DFT results

Q: What does GGA-PBEsol give for Fe2Rh5AuAl4 (#139)?
A: The net spin moment is 0.6 μB/atom.

Q: What does r2SCAN+SOC give for FePt2Au (#123)?
A: The net spin moment is 1.0 μB/atom.